gaseous Ir(CH3CH(CH3)O)F5 by ωB97X-D3(BJ) => dipole moment 5.83 D
gaseous Ru(C14H15)(C5Me5) (C14H15 has SMILES Cc1c2c(c(C)[c-]3cccc13)CCC2), from the crystal with space group P-1, 2 formula units per primitive cell by rev-vdW-DF2 => dipole moment 1.02 D, mean distance between bonded ruthenium and carbon atoms 2.190 angstrom
monoclinic (P21/c) Hf0.5Zr0.5O2 with Ti on 12.5% of the cation sites, stress-free, one quasi-random Hf14Zr14Ti4O64 cell by HSE06 (remark: not checked against measurements) => short lattice constant of the pseudocubic cell 5.096 angstrom, intermediate edge length of the pseudocubic cell 5.149 angstrom, long-axis lattice parameter of the pseudocubic cell 5.290 angstrom
the gas-phase dissociative ionization e⁻ + VO(OMe)2 → VO(OMe)⁺ + OCH3 + 2 e⁻ by r²SCAN-D4//ωB97X-D3(BJ) (remark: not checked against measurements) => thermodynamic energy threshold E_thr at 0 K 11.91 eV
dried amorphous SiO2, with strained, exposed Si and 1.4 free OH per nm², band of the O-H stretch of OH bonded to Si (one mode per cell) at the reacting site before the step O-H* + SiMe3(NMe2) → O-SiMe3* + HNMe2, 1.5 nm² cell by r²SCAN+rVV10 (remark: not checked against measurements; one small patch, and a learned potential made the glass) => absolute IR intensity A per cell (E-field perpendicular to the surface) 5.3 km/mol
Ag₂InMg (Fm3̄m, cubic), r2SCAN structure by HSE06 + Boltzmann transport with a constant mean free path (remark: the same calculation in r2SCAN missed its lab check; the lattice has imaginary phonons at 295 K in one or more functionals) => nH(295 K) from the magnitude of the mean Hall coefficient 2.62 ×10²² cm⁻³, Hall mobility at 295 K divided by the mean free path in nm 1.96 cm²/Vs
amorphous InGaZnO_x (In/Ga/Zn molar ratio 2/3/1), Ga atom (bonded to 5 O; 2.96 Å from the defect) at interstitial H (charge -1; as a hydroxyl; nearest metals Ga at 2.5 Å, In at 2.5 Å, Ga at 2.6 Å, Ga at 3.0 Å and Ga at 3.0 Å) by HSE06 on r²SCAN geometries (remark: such values missed their lab check; a learned potential made the glass; it may ionize in a larger cell; metals trap two of the electrons, and in HSE06 such forms are almost never as stable as charge +1) => ⁷¹Ga quadrupolar coupling constant C_Q 9.6 MHz
nitrogen substituting for oxygen in amorphous indium zinc oxide with In:Zn = 1:3, at an O site originally bonded to Zn at 1.95 Å, Zn at 2.00 Å, Zn at 2.03 Å, In at 2.05 Å by HSE06 (remark: a learned potential made the glass; not checked against measurements, and a related check on crystals missed; the RPA puts such levels lower in energy; one site in one model) => (1+/1-) charge transition level below the CBM 0.74 eV
diamond cubic Si (Fd-3m), Sb on Si's site next to Zn on Si's site, charge 0, spin 1/2, about Cs symmetry, nucleus: Zn with 3 Si at 2.32 to 2.40 Å and 1 Sb at 2.57 Å, part of the defect, 2.39 Å from the atom with the most spin by HSE06 (remark: probably depends on the cell's size) => ⁶⁷Zn quadrupolar coupling constant CQ -27.6 MHz, quadrupolar asymmetry parameter ηQ 0.07, N↑ − N↓ in the atom's Voronoi cell 0.122 electrons, Ns↑ − Ns↓ in the atom's PAW sphere -0.003 electrons, site-projected net spin of p character (PAW sphere) 0.062 electrons, d-orbital spin population in the atom's PAW sphere 0.008 electrons
N₂H₄* decomposition to 2 NH₂* on the (110) surface of molybdenum already carrying 2.3 cyclopentadienyl (Cp) groups per square nanometer, 1.75 nm² cell by RPBE//rev-vdW-DF2 => activation energy (Ea) relative to the adsorbed reactant state 0.23 eV, reverse barrier referenced to the products adsorbed separately 2.97 eV
NbRu (P4/mmm), r2SCAN structure by r²SCAN + SOC (remark: the lattice has imaginary phonons at 295 K in one or more functionals) => Sharvin conductance per unit area through the (001) plane 1.44 ×10¹⁵ S/m², Sharvin conductance per unit area through the (100) plane 1.26 ×10¹⁵ S/m², Sharvin conductance per unit area through the (110) plane 1.26 ×10¹⁵ S/m², Sharvin conductance per unit area through the (101) plane 1.43 ×10¹⁵ S/m², Sharvin conductance per unit area through the (111) plane 1.41 ×10¹⁵ S/m²
melt-quenched amorphous InGaZnO₄ (quench rate 270 K/ps), In atom (neighbours O at 2.06, 2.07, 2.09, 2.18 and 2.46 Å; nearest metal In at 3.15 Å; 2.09 Å from the defect) at an O vacancy (charge +1; the missing O was bonded to 2 In and 1 Ga; nearest metals In at 2.0 Å, In at 2.1 Å, Ga at 2.3 Å, Ga at 3.5 Å and In at 3.8 Å) by r2SCAN (remark: a learned potential made the glass; this form is never the stable one in HSE06) => Ns↑ − Ns↓ in the atom's PAW sphere 0.008 electrons, spin-up minus spin-down p occupancy of the atom's PAW sphere 0.006 electrons, d-orbital spin population in the atom's PAW sphere 0.003 electrons
shorted FeCAP made of (001)-oriented Pca21 Hf₀.₅Zr₀.₅O₂ and W(110) electrodes, 8 cation planes thick, ordered alloy, bcc W strained to fit the film, abrupt single-domain model, polarization counted from cubic fluorite, with 1/2 O removed and 1/2 F added for each outermost cation at its top interface, polarized away from the top interface, at the interface that the polarization points away from by r²SCAN+rVV10 (remark: not checked against measurements) => 2D density of O(film)···W(electrode) close contacts 7.6 per nm², minimum distance between O in the film and W in the electrode 2.13 angstrom, average O(film)–W(electrode) contact distance 2.17 angstrom, 2D density of F(film)···W(electrode) close contacts 5.0 per nm², minimum distance between F in the film and W in the electrode 2.17 angstrom, average F(film)–W(electrode) contact distance 2.19 angstrom
amorphous In-Ga oxide (In:Ga = 1:1), O atom (bonded to 3 In and 1 Ga at 1.85 to 2.49 Å), defect-free, quenched sample 3 by HSE06 on r²SCAN geometries (remark: such values missed their lab check; a learned potential made the glass) => ¹⁷O quadrupolar coupling constant C_Q -3.57 MHz
Mo₃Si (Pm3̄n, cubic), Si_Mo–Mo_i complex, lowest such form found by r²SCAN + dilute-defect thermodynamics (remark: not checked against measurements) => effective defect formation energy E_f,eff from the local Arrhenius slope of concentration at 300 °C, stoichiometric compound 6.46 eV, apparent defect formation energy at 300 °C, 0.2 at.% excess Mo 7.90 eV, apparent defect formation energy at 300 °C, 0.2 at.% excess Si 5.02 eV
reaction Ru(C2H5)Cp(CO)2* → Ru(C2H5)Cp(CO)* + CO* on Ru(0001) precovered with 5.0 C2H5 per nm², 1.59 nm² cell by r²SCAN+rVV10//rev-vdW-DF2 (remark: the same calculation in rev-vdW-DF2 missed its lab check on clean surfaces' barriers; the layer rearranges into a higher form than its reference, and a lower one may exist; the search may have missed a lower arrangement of the layer; it binds differently on the clean surface) => ΔEa,app (covered − clean), with gas-phase reference states 2.21 eV
a parallel bilayer of InSe sliding from AbbA BccB to AbbA CaaC stacking, under a vertical pressure of 4 GPa, sites lettered from the bottom, anions in capitals by optB86b-vdW (remark: not checked against measurements; sensitive to the choice of valence shells) => shear domain-wall energy per unit length in the FK model 1.129 eV/nm, Frenkel-Kontorova tensile soliton energy 1.872 eV/nm, width of a tensile domain wall in the Frenkel–Kontorova model 3.04 nm
amorphous InGaZnO_x (In/Ga/Zn molar ratio 3/1/1), In atom (bonded to 6 O; 2.54 Å from the defect) at interstitial H (charge +1; as a hydroxyl; nearest metals In at 2.5 Å, In at 2.8 Å, In at 2.9 Å, In at 3.1 Å and In at 3.1 Å) by HSE06 on r²SCAN geometries (remark: such values missed their lab check, which had only other elements; a learned potential made the glass) => ¹¹⁵In NMR quadrupolar coupling parameter C_Q 206 MHz
dissociative electron capture by gaseous CH₂FCHF to form atomic fluorine and CH₂FCH⁻ (a loose cluster of fragments), parent molecule: 1,2-difluoroethyl radical by r²SCAN-D4//ωB97X-D3(BJ) (remark: not checked against measurements) => thermodynamic energy threshold E_thr at 0 K 3.18 eV
the gas-phase reaction BiH2(SiH3) → BiH2 + SiH3 by a collision-limit estimate on ωB97M(2)//PBE0-D3(BJ) (remark: not checked against measurements) => log10 k∞ (s⁻¹), upper bound, 200 °C -6.9, log10 k∞ (s⁻¹), upper bound, 300 °C -2.8, log10 k∞ (s⁻¹), upper bound, 400 °C 0.2
amorphous InGaZnO_x (In/Ga/Zn molar ratio 4/1/1), O atom (bonded to 3 In; 3.02 Å from the defect) at interstitial H (charge -1; as a hydroxyl; nearest metals In at 2.4 Å, Zn at 2.5 Å, In at 2.5 Å, In at 2.8 Å and In at 2.9 Å) by LAK on r²SCAN geometries (remark: such values missed their lab check; a learned potential made the glass; metals trap two of the electrons, and in HSE06 such forms are almost never as stable as charge +1; includes a lasting rearrangement of the glass) => ¹⁷O quadrupolar coupling constant C_Q 2.84 MHz
a free-standing (110) film of 10 cation layers cut from rock salt (Fm-3m) MgO, 2×2 cell, with 1 × (O replaced by 2 F) on each face per 50 Å² cell by one-shot HSE06 on r²SCAN+rVV10 orbitals and geometries (remark: not checked against measurements; the k-mesh can miss a band edge) => ionisation energy (mean of both faces) 6.62 eV, χ (mean of both faces) 2.45 eV, computed band-gap energy (counting any surface states) 4.2 eV
BI* + * → B* + I* on Cu(111), with * a surface site by harmonic transition-state theory on RPBE//rev-vdW-DF2 => log10 of the forward rate constant in s⁻¹ at 200 °C 1.9, log10 of the forward rate constant in s⁻¹ at 300 °C 3.7, log10 of the forward rate constant in s⁻¹ at 400 °C 5.0, log10 of the reverse rate constant in s⁻¹ at 300 °C, per site at unit coverages 9.2
tetragonal (P42/nmc) ZrO2 with Al on 12.5% of the cation sites, Ti on 6.25% of the cation sites and compensating vacancies on 3.12% of the O sites, stress-free, one quasi-random Zr26Al4Ti2O62 cell by r2SCAN (remark: the same calculation in r2SCAN+rVV10 missed its lab check; the tetragonal cell is distorted, and is tetragonal only on average) => one third of the trace of the static dielectric tensor at fixed strain 30.1, lowest principal static dielectric constant at constant strain 18.9, intermediate principal value of the clamped static dielectric tensor 33.1, largest principal static relative permittivity ε^S 38.4